Calculated properties

GFN1-xTB (tight binding) run on ordered Ga0.75Al0.25P0.875As0.125 [P3m1] finished: volume = 22.3 Å³/atom
PBEsol run on barium iron tin oxide BaFe2SnO6 [R3] (remark: doubtful) finished: mean electron effective mass = 0.66 m_e